First-principles data

[GGA-PBEsol] La₂CuOsSi₆ (Amm2, No. 38): bulk modulus B_0 = 116 GPa